Formula, Method, Remark, E_seg relative to the same defect in bulk NiAl (negative = bound) [eV]
diffusion of the Al vacancy along the Σ3 (112)[1-10] symmetric tilt grain boundary in CsCl-type NiAl, r²SCAN, not checked against measurements, -0.39